DFT results

According to r²SCAN+rVV10, zinc sulphate (space group I-4) has a total magnetic moment per atom of 0.00 μB/atom.
According to r²SCAN+rVV10, Fe2CaP2 (space group I4/mmm) has a total magnetic moment per atom of 0.00 μB/atom.